Computed values

We ran r2SCAN meta-GGA on FrAm(SO$_4$)$_2$ (space group P$\bar{1}$, triclinic) and found that its shortest S–O bond length is 1.45 Å, its shortest Am–O bond length is 2.34 Å and its shortest Fr–O bond length is 3.25 Å.
We ran r2SCAN meta-GGA on Rb$_4$PdO$_4$ (space group C2/m, monoclinic) and found that its shortest Pd–O bond length is 1.95 Å and its shortest Rb–O bond length is 2.76 Å.
We ran r2SCAN meta-GGA on CaZn$_3$Al$_2$ (space group Cmcm, orthorhombic) and found that its Zn–Zn nearest-neighbor distance is 2.45 Å, its shortest Zn–Al bond length is 2.54 Å and its shortest Ca–Zn bond length is 3.14 Å.
When MgCo$_2$Cl$_6$ (space group C2/m, monoclinic) is calculated with r2SCAN+U+rVV10, the shortest Co–Cl bond length is 2.25 Å and the shortest Mg–Cl bond length is 2.43 Å.
We ran r2SCAN+rVV10 on Ba$_6$AgSb$_2$I$_3$ (space group C2/m, monoclinic) and found that its shortest Ba–Ag bond length is 3.41 Å, its shortest Ba–Sb bond length is 3.41 Å and its shortest Ba–I bond length is 3.59 Å.
When BaY2Mo4O16 (space group C2/c) is calculated with r2SCAN meta-GGA, the shortest Mo–O bond length is 1.71 Å, the shortest Y–O bond length is 2.29 Å and the shortest Ba–O bond length is 2.66 Å.
When Ce$_2$CuMnS$_5$ (space group Cmc2$_1$, orthorhombic) is calculated with r2SCAN meta-GGA, the shortest Cu–S bond length is 2.25 Å, the shortest Mn–S bond length is 2.48 Å and the shortest Ce–S bond length is 2.85 Å.
We ran r2SCAN+rVV10 on Cs$_2$AgCl$_7$ (space group I4/mmm, tetragonal) and found that its Cl–Cl nearest-neighbor distance is 2.29 Å, its shortest Ag–Cl bond length is 2.33 Å and its shortest Cs–Cl bond length is 3.75 Å.
When Ca$_4$ZnFe$_3$Si$_8$O$_{24}$ (space group P2, monoclinic) is calculated with r2SCAN+U, the shortest Si–O bond length is 1.59 Å, the shortest Zn–O bond length is 2.06 Å, the shortest Fe–O bond length is 2.09 Å and the shortest Ca–O bond length is 2.32 Å.
When CsFeAlF6 (space group Pnma) is calculated with r2SCAN+U, the shortest Al–F bond length is 1.79 Å, the shortest Fe–F bond length is 1.99 Å and the shortest Cs–F bond length is 3.06 Å.
We ran r2SCAN+rVV10 on LuBiSe$_3$ (space group R3m, rhombohedral) and found that its shortest Lu–Se bond length is 2.72 Å and its shortest Bi–Se bond length is 2.82 Å.
When Sr$_2$CoN$_2$ (space group C2/m, monoclinic) is calculated with r2SCAN meta-GGA, the shortest Co–N bond length is 1.81 Å and the shortest Sr–N bond length is 2.50 Å.
When K2Np3TiO12 (space group R-3m) is calculated with r2SCAN meta-GGA, the shortest Ti–O bond length is 1.95 Å, the shortest Np–O bond length is 1.97 Å and the shortest K–O bond length is 3.20 Å.
We ran r2SCAN+rVV10 on CsGeClF2 (space group P21/m) and found that its shortest Ge–F bond length is 1.83 Å, its shortest Ge–Cl bond length is 2.39 Å and its shortest Cs–F bond length is 3.04 Å.
When Ca$_{13}$Ir$_2$ (space group P$\bar{1}$, triclinic) is calculated with r2SCAN meta-GGA, the shortest Ca–Ir bond length is 2.75 Å and the Ca–Ca nearest-neighbor distance is 3.86 Å.
We ran r2SCAN meta-GGA on half-Heusler ErNiSb (space group F-43m) and found that its shortest Er–Ni bond length is 2.71 Å and its shortest Ni–Sb bond length is 2.71 Å.
We ran r2SCAN meta-GGA on CsPd(SO$_4$)$_2$ (space group P$\bar{1}$, triclinic) and found that its shortest S–O bond length is 1.44 Å, its shortest Pd–O bond length is 1.97 Å and its shortest Cs–O bond length is 3.16 Å.
We ran r2SCAN+rVV10 on RbCeCuSe3 (space group Cmcm) and found that its shortest Cu–Se bond length is 2.42 Å, its shortest Ce–Se bond length is 2.83 Å and its shortest Rb–Se bond length is 3.41 Å.
When Y$_3$Co$_2$Si$_2$ (space group Pbcm, orthorhombic) is calculated with r2SCAN meta-GGA, the shortest Co–Si bond length is 2.36 Å, the shortest Y–Co bond length is 2.73 Å and the shortest Y–Si bond length is 2.86 Å.
When AcMgGeI (space group R$\bar{3}$m, rhombohedral) is calculated with r2SCAN+rVV10, the shortest Mg–Ge bond length is 2.76 Å, the shortest Ac–Ge bond length is 3.13 Å and the shortest Ac–I bond length is 3.42 Å.
We ran r2SCAN meta-GGA on Ba3Al (space group Pnma) and found that its shortest Ba–Al bond length is 3.47 Å.
When Zr$_3$Ni$_3$PdAs$_4$ (space group Pm, monoclinic) is calculated with r2SCAN meta-GGA, the shortest Ni–As bond length is 2.33 Å, the shortest Pd–As bond length is 2.54 Å and the shortest Zr–As bond length is 2.66 Å.
We ran r2SCAN meta-GGA on Y$_2$ZrAg (space group P4/mmm, tetragonal) and found that its shortest Y–Ag bond length is 3.15 Å and its shortest Y–Zr bond length is 3.36 Å.
We ran r2SCAN meta-GGA on Sc$_3$CrRu$_4$ (space group P4/mmm, tetragonal) and found that its shortest Cr–Ru bond length is 2.63 Å and its shortest Sc–Ru bond length is 2.72 Å.
We ran r2SCAN+rVV10 on BaSb (space group P$\bar{6}$2m, hexagonal) and found that its Sb–Sb nearest-neighbor distance is 2.86 Å and its shortest Ba–Sb bond length is 3.51 Å.
When K3Ca2HgF9 (space group P-3m1) is calculated with r2SCAN meta-GGA, the shortest Ca–F bond length is 2.20 Å, the shortest Hg–F bond length is 2.27 Å and the shortest K–F bond length is 2.98 Å.
We ran r2SCAN meta-GGA on Cs2RhCl2F4 (space group I4/mmm) and found that its shortest Rh–F bond length is 1.91 Å, its shortest Rh–Cl bond length is 2.34 Å and its shortest Cs–F bond length is 3.31 Å.
When LaGa$_2$Al (space group C2/m, monoclinic) is calculated with r2SCAN meta-GGA, the Ga–Ga nearest-neighbor distance is 2.49 Å, the shortest Ga–Al bond length is 2.58 Å and the shortest La–Ga bond length is 3.14 Å.
We ran r2SCAN meta-GGA on ScPd$_5$As (space group P4/mmm, tetragonal) and found that its shortest Pd–As bond length is 2.51 Å, its Pd–Pd nearest-neighbor distance is 2.82 Å and its shortest Sc–Pd bond length is 2.82 Å.
We ran r2SCAN+U+rVV10 on KCaTiBr$_6$ (space group C2/c, monoclinic) and found that its shortest Ti–Br bond length is 2.59 Å, its shortest Ca–Br bond length is 2.86 Å and its shortest K–Br bond length is 3.21 Å.
When C$_4$H$_2$Cl$_2$N$_2$S (space group P2$_1$/c, monoclinic) is calculated with r2SCAN+rVV10, the shortest C–H bond length is 1.08 Å, the shortest C–N bond length is 1.27 Å, the C–C nearest-neighbor distance is 1.35 Å, the shortest N–S bond length is 1.64 Å and the shortest C–Cl bond length is 1.74 Å.
When BaBiNbO6 (space group P-31c) is calculated with r2SCAN meta-GGA, the shortest Nb–O bond length is 2.00 Å, the shortest Bi–O bond length is 2.10 Å and the shortest Ba–O bond length is 2.74 Å.